First-principles data

At the r2SCAN level, an In atom (neighbours O at 1.98, 2.26, 2.35, 2.39 and 2.51 Å; H at 1.79 Å; nearest metal Ga at 3.10 Å; 1.79 Å from the defect) at an O vacancy holding two H (charge +2; as one H on metal and a hydroxyl; the missing O was bonded to 3 In and 1 Zn; nearest metals In at 2.0 Å, In at 2.3 Å, In at 2.4 Å, Zn at 2.4 Å and Zn at 3.0 Å) in amorphous InGaZnO₄ (remark: not checked against measurements; a learned potential made the glass; without the cell's charged background, about 0.2 eV higher per unit of positive charge; with the core hole its sign may differ) shows an initial-state In 1s core-level shift (CLS) from the mean In binding energy in the defect-free film of 0.66 eV and an In 1s binding energy shift without final-state effects, relative to the same atom in the absence of the defect of 0.73 eV.
According to r2SCAN, an In atom (bonded to 5 O; 3.78 Å from the defect) at an O vacancy holding one H (charge +1; as H on metal; the missing O was bonded to 3 In; nearest metals In at 2.0 Å, In at 2.2 Å, In at 2.5 Å, In at 3.2 Å and In at 3.7 Å) in amorphous In₂O₃ (remark: not checked against measurements; a learned potential made the glass; without the cell's charged background, about 0.2 eV higher per unit of positive charge; with the core hole its sign may differ) has an initial-state In 1s core-level shift (CLS) from the mean In binding energy in the defect-free film of 0.04 eV and an In 1s binding energy shift without final-state effects, relative to the same atom in the absence of the defect of 0.03 eV.
At the r2SCAN level, an In atom (neighbours O at 2.01, 2.10, 2.11 and 2.20 Å; H at 1.99 Å; nearest metal In at 3.06 Å; 1.99 Å from the defect) at an O vacancy holding two H (charge +2; as one H on metal and a hydroxyl; the missing O was bonded to 4 In; nearest metals In at 2.1 Å, In at 2.2 Å, In at 2.3 Å, In at 2.3 Å and In at 3.4 Å) in amorphous mixed oxide of indium, gallium and zinc in the atomic proportions 10:1:1 (remark: not checked against measurements; a learned potential made the glass; without the cell's charged background, about 0.2 eV higher per unit of positive charge; with the core hole its sign may differ) shows an initial-state In 1s core-level shift (CLS) from the mean In binding energy in the defect-free film of 0.36 eV and an In 1s binding energy shift without final-state effects, relative to the same atom in the absence of the defect of 0.41 eV.
At the r2SCAN level, an In atom (bonded to 6 O; 3.33 Å from the defect) at an O vacancy holding one H (charge +1; as H on metal; the missing O was bonded to 1 In and 2 Ga; nearest metals Ga at 1.8 Å, In at 2.3 Å, Ga at 2.7 Å, In at 3.6 Å and In at 3.6 Å) in amorphous mixed oxide of indium, gallium and zinc in the atomic proportions 4:1:1 (remark: not checked against measurements; a learned potential made the glass; without the cell's charged background, about 0.2 eV higher per unit of positive charge; with the core hole its sign may differ) shows an initial-state In 1s core-level shift (CLS) from the mean In binding energy in the defect-free film of 0.59 eV and an In 1s binding energy shift without final-state effects, relative to the same atom in the absence of the defect of 0.01 eV.
At the r2SCAN level, an In atom (bonded to 5 O; to 6 O without the defect; 2.92 Å from the defect) at interstitial H (charge -1; as H on metal; nearest metals Zn at 1.6 Å, Zn at 1.7 Å, In at 2.9 Å, In at 3.1 Å and Zn at 3.3 Å) in amorphous mixed oxide of indium, gallium and zinc in the atomic proportions 2:1:3 (remark: not checked against measurements; a learned potential made the glass; usually not the lowest form at this charge; without the cell's charged background, about 0.2 eV higher per unit of positive charge; with the core hole its sign may differ) shows an initial-state In 1s core-level shift (CLS) from the mean In binding energy in the defect-free film of 0.45 eV and an In 1s binding energy shift without final-state effects, relative to the same atom in the absence of the defect of -0.16 eV.
At the r2SCAN level, an In atom (bonded to 6 O; 2.56 Å from the defect) at interstitial H (charge +1; as a hydroxyl; nearest metals In at 2.6 Å, In at 2.7 Å, In at 2.8 Å, Ga at 2.9 Å and In at 3.5 Å) in non-crystalline In-Ga oxide of metal composition In:Ga = 3:1 (remark: not checked against measurements; a learned potential made the glass; without the cell's charged background, about 0.2 eV higher per unit of positive charge; with the core hole its sign may differ) shows an initial-state In 1s core-level shift (CLS) from the mean In binding energy in the defect-free film of -0.26 eV and an In 1s binding energy shift without final-state effects, relative to the same atom in the absence of the defect of 0.22 eV.